At the r2SCAN+rVV10 level, a gain peak (mostly the antisymmetric Si-O stretch of O bonded to two Si) in the infrared difference spectrum (after less before, reacting groups only, field normal to the surface, 20 cm-1 line width) of the step O-H* + Si(nPr)Cl3 → O-Si(nPr)Cl2* + HCl on OH-terminated amorphous SiO2 (4.1 OH nm⁻²) (1.5 nm² surface cell) (remark: such values missed their lab check in r2SCAN+rVV10; one small patch, and a learned potential made the glass; the product may have lower forms) shows a harmonic vibrational wavenumber ν̃ of 1149 cm^-1. According to r2SCAN+rVV10, the band of the symmetric C-H stretch of CH2 bonded to two C (mixed with the symmetric C-H stretch of CH2 bonded to C and Si; one mode per cell) at the reacting site after the step Si-H* + Si(nPr)Cl3 → Si-Si(nPr)Cl2* + HCl on Si(100)-(2×1), with one H on each dimer atom (1.2 nm² cell) (remark: the product may have lower forms) has a harmonic vibrational wavenumber ν̃ of 2985 cm^-1, a Morse estimate of the anharmonic vibrational wave number of 2855 cm^-1 and a harmonic frequency of the deuterated isotopologue (D replacing H) of 2172 cm^-1.